DFT results

Formula & Space group & System & Method & Change in volume [%] \\
\hline
LaIr3 & R-3m & P = 4 GPa & r2SCAN meta-GGA & -1.883 \\
tetragonal tungsten trioxide & P4/ncc & P = 2 GPa & DFT (PBEsol) & -2.895 \\
LiCuPbN2 & P-4m2 & P = 8 GPa & DFT (PBEsol) & -6.639 \\
ordered In0.6Ga0.4P0.8As0.2 & R3m & P = 8 GPa & DFT (PBEsol) & -8.927 \\
Al4C2Ge & R3m & P = 4 GPa & DFT-LDA & -4.699 \\
MoSnS2Te2 & P-6m2 & P = 1.5 GPa & rev-vdW-DF2 & -3.379 \\
La2ScTiO6 & P4/mmm & at 8 GPa & DFT (PBE) & -4.306 \\
La2RuAlO6 & P4/mmm & P = 5 GPa & DFT (PBEsol) & -2.231 \\
ReAsF & P-6m2 & P = 1 GPa & PBE+D3(BJ) & -1.268 \\
PbGe2C & P3m1 & P = 4 GPa & r2SCAN+rVV10 & -4.639 \\
Pd3Ni3GeSi2 & P-6 & P = 8 GPa & DFT (PBEsol) & -3.529 \\
yttrium chloride & P6_3/m & P = 3 GPa & r2SCAN meta-GGA & -7.136 \\
ordered Cd0.8Hg0.2S0.2Se0.8 & R3m & P = 4 GPa & DFT (PBEsol) & -6.220 \\
RuWCN & P-6m2 & P = 6 GPa & DFT (PBEsol) & -1.644 \\
Ba2N & R-3m & at 1 GPa & DFT (PBE) & -4.776 \\
BaSc2SnO6 & R32 & P = 16 GPa & DFT (PBEsol) & -9.754 \\
InAlN2 & P-6m2 & at 16 GPa & r2SCAN meta-GGA & -7.415 \\
Ba2TiSnO6 & P4/mmm & P = 8 GPa & DFT (PBEsol) & -4.282 \\
La2ScFeO6 & P4/mmm & P = 9 GPa & DFT (PBE) & -4.831 \\
rubidium hexafluoroarsenate & R-3 & P = 12 GPa & DFT (PBE) & -29.94 \\
ordered GeSe0.4Te0.6 & R-3m & P = 0.5 GPa & r2SCAN meta-GGA & -0.844 \\
TiMo2ReTe8 & P-6m2 & P = 4 GPa & rev-vdW-DF2 & -8.310 \\
PdPtTe2 & P-3m1 & P = 2 GPa & DFT (PBEsol) & -1.585 \\
Cs2Cu2TiSe4 & P42/mcm & at 1 GPa & DFT (PBEsol) & -2.801 \\
Be3AlPBi2 & P-6m2 & at 2 GPa & DFT (PBE) & -3.127 \\
Sr2HfSnO6 & P4/mmm & P = 8 GPa & DFT (PBE) & -4.572 \\
RuMo4 & I4/mmm & P = 4.5 GPa & DFT (PBE) & -1.691 \\
CsLuMn2O6 & P-6m2 & P = 3 GPa & DFT (PBE) & -3.340 \\
Ta2O5 & I4/mmm & at 2.5 GPa & DFT (PBEsol) & -1.643 \\
BaMgSe2 & R-3m & at 6 GPa & DFT (PBE) & -10.07 \\
ordered K1.5Na0.5CrO4 & P-3m1 & P = 1.5 GPa & r2SCAN meta-GGA & -3.824 \\
Mg2ScPO2 & I4/mmm & at 8 GPa & r2SCAN meta-GGA & -5.705 \\